Computed values

Crystal; Space group; Case; Method; Remark; Result
the aqueous oxidation of the Ge-Si bond of Ge(SiH3)3-SiH3 (a cluster model of SiGe) by H2O2 with F⁻; -; 3 further explicit waters, etchant at 1 mol/L, its parts already together, a second alternative to the lowest path found, multistep oxidation; r²SCAN-D4/SMD//B3LYP-D4; "this method missed its lab check; ωB97M-V's barriers for Ge and SiGe are far above those from measured etch rates"; Δ‡G at 25 °C (greatest increase from the reactants or any preceding local minimum) 70.2 kJ mol⁻¹
germanium; -; point defect Cu(Ge), at the measured lattice, charge -2, spin 1/2, about Cs symmetry, nucleus: Ge with 4 Ge at 2.45 Å, 4.09 Å from the atom with the most spin, mean of 3 alike; DD-PBE0 on HSE06 geometries; "probably depends on the cell's size; sensitive to the k-mesh"; Voronoi atomic spin population ρ 0.018 electrons
amorphous Ga-Zn-O with Ga:Zn = 2:1; -; "Zn atom (bonded to 4 O; 3.81 Å from the defect) (the higher in shift of 2 such) at an O vacancy (charge 0; the missing O was bonded to 2 Ga and 1 Zn; nearest metals Ga at 1.4 Å, Ga at 1.7 Å, Zn at 2.1 Å, Ga at 3.5 Å and Ga at 3.8 Å)"; r2SCAN; "not checked against measurements; a learned potential made the glass; with the core hole its sign may differ"; "initial-state zinc 1s core-electron binding energy minus its mean value in the film without defects 0.22 eV; initial-state contribution to the Zn 1s binding energy shift, referenced to the same atom with no defect present -0.03 eV"
SiH3SiH2 adsorbed on I-precovered (5.9 nm⁻²) Si-terminated Mo3Si(110); -; supercell area of 1.35 nm²; r²SCAN+rVV10//rev-vdW-DF2; the same calculation in rev-vdW-DF2 missed its lab check on clean surfaces; formation energy with SiH4(g) and H2(g) as reference states 0.01 eV
GaF3 (01-12) with one GaF3 unit added; -; reaction Ga(HCOO)* + F* + HCOOH(g) → Ga(HCOO)2* + HF(g) at the added Ga atom (originally bonded to 6 F), 2.01 nm² supercell; RPBE//r²SCAN+rVV10; "not checked against measurements; a state may be metastable"; energy of reaction for ligand uptake -0.12 eV
β-Si3N4(0001) bearing 6.0 NH2 groups and 6.0 NH groups per nm²; -; "reaction N-H* + Co(iPr-amd)2 → N-Co(iPr-amd)* + HiPr-amd (first ligand exchange; iPr-amd = N,N'-diisopropylacetamidinato), 1.50 nm² supercell"; HSE06-D3(BJ)//r²SCAN+rVV10; "r2SCAN+rVV10 missed its lab check on barriers; a higher saddle may lie on the way; a structure isn't fully relaxed"; transition state energy with respect to the isolated reactants -0.46 eV
wurtzite ZnO; P63mc; Al on Zn's site next to Na on Zn's site, charge 0, C1 symmetry, local vibrational mode: the 4th highest of 7, mostly of atoms other than the defect's Al; r2SCAN; its lab check passed, but had no case like this; harmonic vibrational wavenumber 662 1/cm
amorphous In-Zn-O with In:Zn = 1:1; -; "O atom (bonded to 2 In and 2 Zn; 3.49 Å from the defect) at an O vacancy (charge 0; the missing O was bonded to 1 In and 3 Zn; nearest metals In at 1.5 Å, Zn at 1.9 Å, Zn at 2.2 Å, Zn at 2.9 Å and Zn at 3.3 Å)"; r2SCAN; "not checked against measurements; a learned potential made the glass; with the core hole its sign may differ"; "initial-state oxygen 1s core-electron binding energy minus its mean value in the film without defects 0.50 eV; initial-state contribution to the O 1s binding energy shift, referenced to the same atom with no defect present 0.08 eV"
gaseous Te(OH)(OtBu); -; name: (tert-butoxo)(hydroxo)tellurium; ωB97M-V without VV10//ωB97X-D3(BJ); -; dipole moment μ 0.65 D
aqueous [Zn(C3H4N2)2(OH)(H2O)]⁺ ion; -; "distorted tetrahedral, singlet, ligand bound by 2 ring N, protonated at ring N ×2; ligand, in any protonation state: imidazole"; B3LYP-D4/C-PCM with no outer waters; -; harmonic frequency of the highest-energy normal mode 3822 1/cm
amorphous In-Ga-Zn oxide (In:Ga:Zn = 1:3:6); -; "O atom (bonded to 1 Ga and 2 Zn; 2.64 Å from the defect) at interstitial H (charge -1; as a hydroxyl; nearest metals Zn at 2.4 Å, Ga at 2.4 Å, Zn at 2.5 Å, Zn at 2.6 Å and Ga at 2.6 Å)"; HSE06 on r²SCAN geometries; "such values missed their lab check; a learned potential made the glass; metals trap two of the electrons, and in HSE06 such forms are almost never as stable as charge +1; includes a lasting rearrangement of the glass; the sign means little, as η is near 1"; ¹⁷O QCC (C_Q) -3.55 MHz
Sn at the Σ5 (310)[001] symmetric tilt grain boundary in bcc W; -; substituting for W, 3.15 solute atoms per nm²; r²SCAN + Landauer transport; "this method missed its lab check on pure metals' clean boundaries; may not be converged"; "excess specific resistance relative to the clean boundary 0.67 fΩ m²; specific resistance 1.81 fΩ m²; electron reflection coefficient R (mean) 61.1 %; Landauer conductance per unit area 0.3382 ×10¹⁵ S/m²"
bare (111)-oriented platinum surface; -; "surface Pt atom (bonded to 9 Pt, and to O of the adsorbate; level with the adsorbate-free surface's top heavy atom) beside intact adsorbed iPrOH, at a coverage of 0.94/nm²"; r²SCAN ΔSCF on r²SCAN+rVV10 geometries; -; "Pt 4f7/2 core-level binding energy (CLBE, Fermi-level reference, aligned to one measured peak) 70.99 eV; E_B(Pt 4f7/2) − E_B(substrate Pt 4f7/2) -0.08 eV; initial-state contribution to the Pt 4f7/2 core-level shift relative to the substrate peak -0.05 eV; Pt 4f7/2 final-state shift vs. the substrate line -0.03 eV"
titanium diboride; P6/mmm, No. 191; point defect Ta(i); RPBE on r²SCAN geometries; "not checked against measurements; may not be converged with the cell's size; it pushes an atom of Ti off its site"; solution energy of Ta relative to bulk Ta 11.31 eV
aqueous-phase reaction between CH3C(O)OOH and Si(OH)(CH3)(OSiH3)2 forming CH3COOH and Si(OH)(OCH3)(OSiH3)2; -; 1 M undissociated species in pure water, implicit solvent only; ωB97M-V/SMD//B3LYP-D4; checked against only a few measurements; "Gibbs free energy of reaction at 25 °C -325.6 kJ mol⁻¹; ΔE_elec of reaction -337.2 kJ mol⁻¹"
near-interface N_O in an a-HfO2/a-InGaZn4O7 stack; -; within a-HfO2, 0.7 Å beyond interface 2, first shell of 3 Hf; HSE06; "one site in one model; the defect moves or rebonds away from this site; includes a wider rearrangement of the stack; not converged with the cell's size; its depth differs with its charge; this method missed its lab check"; "+5/+4 trap level above the valence band edge of amorphous InGaZn4O7 1.90 eV; energy from the +5/+4 transition level up to the amorphous InGaZn4O7 CBM 0.57 eV; +5/+4 trap level above the valence band edge of amorphous HfO2 1.90 eV; energy from the +5/+4 transition level up to the amorphous HfO2 CBM 3.65 eV"